DFT results

MgO6Rb in R-3 was studied in r²SCAN, where its ΔHf equals -0.97 eV per atom. Cr2O4Si in I41/amd was studied in r2SCAN+U, where its ΔHf equals -2.39 eV per atom. Within r2SCAN+rVV10, quaternary Heusler AlCrVZr is found to have a ΔHf of -0.32 eV per atom. I2ORa2 in Cm was studied in r2SCAN+rVV10, where its ΔHf equals -2.29 eV per atom. Within r²SCAN, CoReO4Br in P63mc is found to have a ΔHf of -1.41 eV per atom. Within r²SCAN, FeN2Y in Pnma is found to have a ΔHf of -1.05 eV per atom. Within r2SCAN+rVV10, BaPtSn3 in I4mm is found to have a ΔHf of -0.76 eV per atom. Within r²SCAN, F7SnY in P21 is found to have a ΔHf of -3.51 eV per atom. Au2P2RbSb in C2/c was studied in r2SCAN+rVV10, where its ΔHf equals -0.27 eV per atom. Within r2SCAN+U, Ca3Fe5O11 in Pm is found to have a ΔHf of -2.16 eV per atom. Within rev-vdW-DF2, GeI6Pd in R-3 is found to have a ΔHf of -0.16 eV per atom. Within r²SCAN, BeFe in P4/mmm is found to have a ΔHf of -0.10 eV per atom.